Simulation summary

Si(100)-(2×1), with one H on each dimer atom, carrying the product of MoO2Br2 → MoOBr2(H)* + O* (with what it took from the surface in brackets), reaction MoHOBr2* + H2 → MoH2OBr* + HBr, 1.18 nm² cell by r2SCAN+rVV10 (remark: not checked against measurements) → activation barrier from the adsorbed state 0.83 eV, ΔETS (vs. separated reactants) 0.78 eV, reaction energy from the separated reactants to the adsorbed products 0.46 eV, ΔEr for non-interacting reactants going to non-interacting products 0.71 eV, desorption energy of the gaseous by-product 0.25 eV
single N-for-O substitution in an amorphous oxide with cation composition In:Ga:Zn = 1:1:2, at an O site originally bonded to Zn at 1.92 Å, Zn at 1.95 Å, In at 2.11 Å by HSE06 (relaxed in HSE06) (remark: a learned potential made the glass; not checked against measurements, and a related check on crystals missed; one site in one model) → energy change on filling the oxygen vacancy from ½N2 (charge 0 before and -1 after, Fermi level at the conduction band edge, negative if favourable) 0.79 eV, energy change on filling the oxygen vacancy from ½N2 (charge +2 before and -1 after, Fermi level at the conduction band edge, negative if favourable) 0.46 eV
splitting of chemisorbed CH2NH2 into adsorbed CH2NH and a hydrogen adatom on Si-terminated TaSi2(10-12) by harmonic transition-state theory on rev-vdW-DF2 (remark: this method missed its lab check on barriers; the surface itself rearranges) → log10(k_rev/s⁻¹) at 300 °C, per site at unit coverages 2.5
Ti substituting for Al at the Σ5 (310)[001] symmetric tilt grain boundary in L12 Al3Sc, 0.95 solute atoms per nm² by PBEsol + Landauer transport (remark: the same calculation in r2SCAN missed its lab check on pure metals' clean boundaries; what a magnetic solute adds depends strongly on the functional; the functionals differ on the solute's moment; may not be converged; its magnetic state is unsure) → impurity-induced excess boundary resistance (resistance × area) 0.11 fΩ m², specific resistance (resistance × area) 1.87 fΩ m², average reflection probability R 52.1 %, ballistic Landauer conductance per unit area 0.2784 ×10¹⁵ S/m²
monoclinic arsenic triselenide, Ru_As, on the 4e site with 3 Se neighbours at a mean 2.42 Å by HSE06 (remark: this charge state isn't settled) → distance between Ru and its nearest neighbor Se in the +1 charge state 2.31 Å, Ru off-site displacement, q = +1 0.33 Å, distance between Ru and its nearest neighbor Se in the 0 charge state 2.33 Å, Ru off-site displacement, q = 0 0.32 Å, distance between Ru and its nearest neighbor Se in the -1 charge state 2.39 Å, Ru off-site displacement, q = -1 0.47 Å
4H-silicon carbide, N_C-V_Si associate, 4H polytype, charge 0, spin 3/2, on the hexagonal site of C and the quasi-cubic site of Si, about Cs symmetry, nucleus: Si with 4 C at 1.84 to 1.89 Å, 1.84 Å from the atom with the most spin, mean of 3 alike by DD-PBE0 on HSE06 geometries (remark: a state with opposed spins is lower; not HSE06's ground state; the isotropic part lacks core polarization) → Fermi-contact hyperfine coupling a for silicon-29 10.0 MHz, b(²⁹Si) (A∥ = a + 2b) 0.11 MHz
elementary step CCHCHCCHCHC* + * → CCHCHCCHCC* + H* on Rh(211) by harmonic transition-state theory on r2SCAN+rVV10//rev-vdW-DF2 (remark: the same calculation in rev-vdW-DF2 missed its lab check on barriers; the slab's lower magnetic state isn't used) → log10 of the rate constant of the forward reaction in s⁻¹ at 200 °C 2.0, log10 of the rate constant of the forward reaction in s⁻¹ at 300 °C 4.0, log10 of the rate constant of the forward reaction in s⁻¹ at 400 °C 5.4, log10(k_rev/s⁻¹) at 300 °C, per site at unit coverages 6.9
anion-substituted rock-salt Al0.75Sc0.25N with O on 12.5% of the anion sublattice and compensating vacancies on 4.17% of the cation sublattice, stress-free, one quasi-random Al34Sc12N42O6 cell by r2SCAN (remark: not checked against measurements) → lattice parameter a 4.171 Å
P42/nmc tetragonal ZrO2, Gd on 12.5% of cation sites, compensating O vacancies on 3.12% of O sites, clamped to the polar phase's (111) plane at 0% biaxial strain, in its own lowest orientation, one quasi-random Zr28Gd4O62 cell by r2SCAN+rVV10 (remark: the tetragonal cell is distorted, and is tetragonal only on average) → volume per cation 34.39 Å³, half the trace of the in-plane stress tensor (tensile positive) 1.7 GPa
alpha-quartz silica, C_O-C_O associate, charge -1, spin 1/2, about C1 symmetry, nucleus: C with 1 C at 1.48 Å and 2 Si at 1.80 to 1.81 Å, part of the defect and with the most spin by HSE06 → ¹³C hyperfine tensor eigenvalue with the smallest absolute value -10.5 MHz, intermediate-magnitude principal value of the ¹³C hyperfine tensor -12.1 MHz, ¹³C hyperfine tensor eigenvalue with the largest absolute value 91.1 MHz, core-polarization correction to the ¹³C Fermi-contact hyperfine coupling -38.8 MHz
otherwise clean Si(001)-2×1, with one Ga atom in the nearest like top site that isn't bonded to the site, reaction Cl* + H* → HCl(g) (recombinative desorption) at the two atoms of one dimer (Si-Cl and Si-H), 2.36 nm² cell by HSE06-D3(BJ)//r2SCAN+rVV10 (remark: not checked against measurements) → net reaction energy to the desorbed, separated products 2.88 eV
In in place of one Si atom 3.5 Å below the Ni-terminated δ-Ni2Si(100) surface, axes b < a < c by BEEF-vdW on rescaled rev-vdW-DF2 geometries (remark: the same calculation in rev-vdW-DF2 missed its lab check on pure metals; the clean slab may be magnetic) → substitutional impurity formation energy (μ_In set by gaseous InH3 minus 3/2 H2, μ_Si by bulk solid Si) -0.04 eV
the gas-phase dissociative electron attachment e⁻ + Ge(O)Me → GeMe + O⁻ by CCSD(T)//ωB97X-D3(BJ) (remark: not checked against measurements) → 0 K thermochemical limit for the reaction 3.30 eV
IGZO (space group P2/m), Ir_Ga, Ga and Zn ordered in rows, charge +2, atom: O with 1 Ir at 1.84 Å, 2 Zn at 2.08 to 2.09 Å and 1 Ga at 2.39 Å, 1.8 Å from the defect by r2SCAN ΔSCF (remark: such values missed their lab check; less sure, as charge may have moved towards the hole) → O 1s XPS chemical shift vs. the equivalent site in the defect-free crystal 1.89 eV, O 1s core-level binding energy shift relative to the average over O sites in the perfect crystal 1.96 eV, final-state contribution to the O 1s core-level shift relative to the same site in the perfect crystal -0.75 eV
LuSi (space group Cmcm), r2SCAN structure, axes c < a < b by r2SCAN + SOC → specific Sharvin conductance, (111) plane 0.573 ×10¹⁵ S/m²
perovskite SrTiO3/CaHfO3 (111) superlattice, 2 and 2 cation planes in turn, stress-free, space group R3 by r2SCAN+rVV10 (remark: not checked against measurements) → mean bond distance around Sr 2.708 Å, smallest nearest-neighbor distance around Sr 2.512 Å, Sr effective coordination number 9.9, largest strontium shift from the ideal position 0.10 Å, mean bond distance around Ca 2.407 Å, smallest nearest-neighbor distance around Ca 2.315 Å
the gas-phase ion-pair formation e⁻ + SnMe3(SiMe3) → SnMe3⁻ + SiMe3⁺ + e⁻ by r2SCAN-D4//ωB97X-D3(BJ) (remark: not checked against measurements) → 0 K thermochemical limit for the reaction 7.48 eV
bare amorphous Al2O3 substrate, MoO2Cl2 adsorbed on a full inhibitor layer of (dimethylamino)trimethylsilane (bound by SiMe3(NMe2) → SiC4H12N* + CH3*; 0.9 per nm²), 1.11 nm² cell by transition-state theory on r2SCAN+rVV10 (remark: not checked against measurements; one patch of a glass that a learned potential made; with estimated vibrations) → Arrhenius activation energy Ea,des for desorption of the intact molecule, T = 400 °C 1.71 eV, log10 of the desorption prefactor of the molecularly adsorbed species in s⁻¹ at 400 °C 18.9, log10 of the first-order rate constant for molecular desorption in s⁻¹ at 250 °C 2.4, log10 of the first-order rate constant for molecular desorption in s⁻¹ at 400 °C 6.1, log10 of the first-order rate constant for molecular desorption in s⁻¹ at 550 °C 8.5
SrNi2Ge (space group P6_3/mmc), r2SCAN structure by r2SCAN + Boltzmann transport with a constant mean free path (remark: this method missed its lab check; so anisotropic that a polycrystal's value can lie far from the mean) → Hall carrier concentration nH at 295 K (from the magnitude of the mean RH) 12.6 ×10²² cm⁻³, Hall mobility μH at 295 K per nanometer of mean free path 0.459 cm²/(V s)
SiHMe3 adsorbed on TiN(111), with a full layer of O in the places of the next N, and H on one O in three, coverage 1.08 per nm², intact by vdW-DF2 (remark: not checked against measurements; an idealized termination) → adsorption energy (negative if bound) -0.47 eV
H atom transfer from adsorbed SiH3CH3 to the Si-terminated (112) surface of tetragonal MoSi2, leaving SiH2CH3* by harmonic transition-state theory on RPBE//rev-vdW-DF2 (remark: the reactant is unbound in this method, so this means little) → log10 of the rate constant of the forward reaction in s⁻¹ at 200 °C 6.9, log10 of the rate constant of the forward reaction in s⁻¹ at 300 °C 7.7, log10 of the rate constant of the forward reaction in s⁻¹ at 400 °C 8.3
gaseous Ta(NEt)I3, name: (ethylimido)triiodotantalum by r2SCAN-D4//ωB97X-D3(BJ) (remark: not checked against measurements; probably a little low, as the bonds to iodine come out too short) → VEA 1.25 eV, E(neutral) − E(anion) at the anion's equilibrium geometry 1.76 eV
1T-hafnium disulfide, Sn_Hf, with the pure elements as reservoirs by HSE06 (remark: a hybrid suits this metal reservoir poorly; not checked against measurements) → defect formation energy E^f for a mid-gap Fermi level 4.49 eV, ground-state defect charge for EF − EV = Eg/2 0.00 e, E_f(q = 0, EF = E_VBM) 4.49 eV, E_f(q = -1, EF = E_VBM) 6.06 eV
CH3CH2C(O)CHCHCHCH* + O* -> CH3CH2C(O)CHCHCCH* + OH* on Mo (110) by harmonic transition-state theory on rev-vdW-DF2 (remark: this method missed its lab check on barriers) → lg(kf/s⁻¹) at 200 °C, site-normalised, unit coverages -2.1, lg(kf/s⁻¹) at 300 °C, site-normalised, unit coverages 0.6, lg(kf/s⁻¹) at 400 °C, site-normalised, unit coverages 2.5, log10(k_rev/s⁻¹) at 300 °C, per site at unit coverages 4.2
cobalt disilicide (space group Fm-3m), freestanding 0.92-nm-thick (111)-oriented thin film, 9 atomic layers, both faces Si-terminated and cut 0.77 Å above the next Co layer, 300 K, current along [1-21] by PBEsol on rescaled r2SCAN geometries (remark: not checked against measurements) → conductance per unit width in the ballistic limit (Fermi energy shifted by -0.2 eV) 12.6 G₀/nm, conductance per unit width in the ballistic limit (Fermi energy shifted by -0.1 eV) 12.6 G₀/nm, conductance per unit width in the ballistic limit (Fermi energy shifted by +0.1 eV) 9.76 G₀/nm, conductance per unit width in the ballistic limit (Fermi energy shifted by +0.2 eV) 7.76 G₀/nm
isolated neutral V–Hg atom pair, lowest electronic state found, spin-unrestricted by scalar-relativistic r2SCAN → expectation value of S² at a separation of 0.7 Å 3.77, expectation value of S² at a separation of 0.8 Å 3.77, expectation value of S² at a separation of 0.9 Å 3.77, expectation value of S² at a separation of 1 Å 3.77, expectation value of S² at a separation of 1.1 Å 3.77, expectation value of S² at a separation of 1.2 Å 8.76
boron interstitial in an amorphous HfO2 capacitor stack with Ru(0001) electrodes, 1.5 Å from the electrode's outer plane at interface 1, 10.5×10¹³ per cm² by HSE06 (remark: one site in one model; run without spin; not checked against measurements) → formation energy at the electrode's Fermi level (against α-rhombohedral B) -1.35 eV
first transition state of Si-O bond breaking in the aqueous etching of SiO2 by H3PO4 (modeled with the SiF3-OSi(OH)2F cluster), 3 further explicit waters, etchant at 1 mol/L, associative path; at this point: Si-O forms by ωB97M-V/SMD//B3LYP-D4 → Wiberg bond index of the Si–O bond to the leaving group 0.74, intrinsic atomic orbital partial charge on the central silicon atom 2.08 e, leaving-oxygen IAO charge -1.02 e, bond order (Wiberg) of the nascent Si–O bond 0.23
rutile-type TiO2 with 2 substitutional Sc on the Ti sublattice and 1 vacancy on the O sublattice per 8-formula-unit cell, lowest arrangement found, (101) film clamped to the lattice of IrO2, space group P1, the ideal rutile cell's axes by PBEsol on r2SCAN+rVV10 geometries (remark: not checked against measurements) → average oxygen Born charge along a -2.81 e, average Z*bb(O) -2.69 e, average Born effective charge of O along the c axis -3.13 e
a-Ga-Zn-O (cation ratio Ga:Zn = 1:1), O atom (bonded to 2 Ga and 1 Zn at 1.85 to 1.98 Å), defect-free, quenched sample 1 by LAK on r2SCAN geometries (remark: such values missed their lab check; a learned potential made the glass) → ¹⁷O quadrupole coupling C_Q (eQV_zz/h) -4.96 MHz
Cu (space group Fm-3m), Ta-Cl pair (Ta on Cu's site and Cl on Cu's site), 108-site supercell, 4.96 Å apart, on lattice sites 5.05 Å apart, sharing 1 host neighbour by PBEsol on rescaled r2SCAN geometries (remark: the same calculation in r2SCAN missed its lab check on indium's pairs in Cu and Ag; the interaction reaches far, so further shells and periodic images may matter) → binding energy of the complex (positive if association is favoured) 0.110 eV
bare Ru(0001) slab, RuO4 adsorbed on a full inhibitor layer of ethanol (bound by EtOH → C2H5O* + ½ H2; 5.7 per nm²), 1.57 nm² cell by transition-state theory on r2SCAN+rVV10 (remark: not checked against measurements; the adsorbed precursor is ionized, so this holds only at about one per cell; with estimated vibrations) → log10 of the desorption prefactor of the molecularly adsorbed species in s⁻¹ at 250 °C 15.4